DFT results

We ran PBEsol on MgPd7As2Te2 in I4/mmm and found that its density of states N(E) averaged over approximately E_F ± 0.4 eV is 0.403 states/eV per atom.
We ran r2SCAN on Hg_Al in tetragonal TiAl2 in #139 (1 in 18) and found that its density of states N(E) averaged over approximately E_F ± 0.4 eV is 0.577 states/eV per atom.
When Na_i⁰ in tetragonal Cs2NaNbOF5 in #107 (30-atom cell) is calculated with LDA (remark: doubtful: the average over energy may be far from the value at the Fermi level itself, and can even change the other way), the density of states N(E) averaged over approximately E_F ± 0.4 eV is 0.283 states/eV per atom.
When hexagonal Ba5Al5Si in #187 is calculated with PBEsol (remark: doubtful), the density of states N(E) averaged over approximately E_F ± 0.4 eV is 0.499 states/eV per atom.
When Mo_Ti⁰ in tetragonal TiTa3Mo4 in #123 (32-atom cell) is calculated with HSE06, the density of states N(E) averaged over approximately E_F ± 0.4 eV is 0.777 states/eV per atom.
We ran r2SCAN on tetragonal MgY2CoC in #123 and found that its density of states N(E) averaged over approximately E_F ± 0.4 eV is 0.553 states/eV per atom.
When S_Te in rhombohedral Sc2TeSe in #160 (1 in 7) is calculated with HSE06, the density of states N(E) averaged over approximately E_F ± 0.4 eV is 0.331 states/eV per atom.
When H_i⁰ in tetragonal YNi12 in #139 (26-atom cell) is calculated with r2SCAN, the density of states N(E) averaged over approximately E_F ± 0.4 eV is 1.124 states/eV per atom, the spin polarisation of the electronic states near the Fermi level is -69.04 %, the total spin magnetic moment of the cell is 13.54 μB and the maximum atom-resolved spin moment is 0.718 μB.
We ran LDA on cubic HfZrNi4 in #216 and found that its density of states N(E) averaged over approximately E_F ± 0.4 eV is 0.936 states/eV per atom.
When Bi_Si in hexagonal Nb5Si3 (16.7% Bi) is calculated with r2SCAN+SOC (remark: doubtful: the average over energy may be far from the value at the Fermi level itself, and can even change the other way), the density of states N(E) averaged over approximately E_F ± 0.4 eV is 0.532 states/eV per atom.
When a neutral As-on-Co antisite in CoAsS in Pmn21 (24-atom cell) is calculated with vdW-DF-cx, the density of states N(E) averaged over approximately E_F ± 0.4 eV is 0.318 states/eV per atom.
When tetragonal Cu14ZnIn in #123 is calculated with LDA, the density of states N(E) averaged over approximately E_F ± 0.4 eV is 0.288 states/eV per atom.
We ran rev-vdW-DF2 on rhombohedral HfNb3WC5 in #160 and found that its density of states N(E) averaged over approximately E_F ± 0.4 eV is 0.329 states/eV per atom.
We ran mBEEF on hexagonal YCu2Zn3 in #191 and found that its density of states N(E) averaged over approximately E_F ± 0.4 eV is 0.437 states/eV per atom.
We ran PBEsol on Sr2Pd2In3 in C2/m and found that its density of states N(E) averaged over approximately E_F ± 0.4 eV is 0.509 states/eV per atom.
We ran HSE06 on Mg_Si⁰ (9-fold site) in orthorhombic MgScPt4Si2 in #38 (24-atom cell) and found that its density of states N(E) averaged over approximately E_F ± 0.4 eV is 0.270 states/eV per atom.
When cubic CoPtSi in #216 is calculated with LDA, the density of states N(E) averaged over approximately E_F ± 0.4 eV is 0.597 states/eV per atom.
When Ge_Si in hexagonal Y2PtSi3 in #191 (1 in 12) is calculated with r2SCAN-L, the density of states N(E) averaged over approximately E_F ± 0.4 eV is 0.324 states/eV per atom.
We ran LDA on AlNiTe2Br2 in P-1 and found that its density of states N(E) averaged over approximately E_F ± 0.4 eV is 0.356 states/eV per atom.
When O_i⁰ in tetragonal Cu2In3Ga in #115 (24-atom cell) is calculated with PBEsol, the density of states N(E) averaged over approximately E_F ± 0.4 eV is 0.330 states/eV per atom.
We ran rVV10 on rhombohedral PdNi3GeSi3 in #146 (remark: doubtful: the average over energy may be far from the value at the Fermi level itself, and can even change the other way) and found that its density of states N(E) averaged over approximately E_F ± 0.4 eV is 0.405 states/eV per atom.
We ran LDA on monoclinic Zr10MnSb5 in #5 and found that its density of states N(E) averaged over approximately E_F ± 0.4 eV is 0.887 states/eV per atom, its spin polarisation of the electronic states near the Fermi level is -1.28 % and its maximum atom-resolved spin moment is 3.053 μB.
We ran HISS on Ni substituting for Pd in La2FePdO6 in R-3 (1 in 4) (remark: not the ground state) and found that its density of states N(E) averaged over approximately E_F ± 0.4 eV is 0.072 states/eV per atom, its spin polarisation of the electronic states near the Fermi level is -100 %, its total spin magnetic moment of the cell is 20 μB and its maximum atom-resolved spin moment is 4.134 μB.
We ran r2SCAN+D3(BJ)-ATM on trigonal La3CuAl3Si2 in #157 and found that its density of states N(E) averaged over approximately E_F ± 0.4 eV is 0.438 states/eV per atom.